Computed values

ZnPt (space group Pm-3m) by PBEsol (remark: doubtful) -> average Fermi velocity 6.224 10⁵ m/s
ZrHfN2 (space group P-6m2) by r2SCAN (remark: doubtful) -> average Fermi velocity 4.706 10⁵ m/s
AgCuAl2 (space group P3m1) by r2SCAN -> average Fermi velocity 8.719 10⁵ m/s, unscreened plasma energy averaged over polarisation directions 6.704 eV, unscreened plasma energy in the basal plane 6.838 eV, ω_p ∥ c 6.428 eV, directionally averaged resistivity–mean free path product 11.77 10⁻¹⁶ Ω m², bulk resistivity × MFP, basal plane 11.37 10⁻¹⁶ Ω m²
L12 PdCu3 (space group Pm-3m), +0.8% biaxial strain in the (001) plane by PBEsol (remark: doubtful) -> average Fermi velocity 6.955 10⁵ m/s
L12-ordered Au3Ag by PBE -> average Fermi velocity 9.577 10⁵ m/s
NbMo (space group Pm-3m) by MS2 (remark: doubtful) -> average Fermi velocity 8.498 10⁵ m/s
hcp Mg (space group P63/mmc), (0001) plane strained biaxially by +0.5% by PBE (remark: doubtful) -> average Fermi velocity 9.481 10⁵ m/s
CdSnS2 (space group P-4m2), with the lattice vectors of CdZnS2 by r2SCAN -> average Fermi velocity 3.271 10⁵ m/s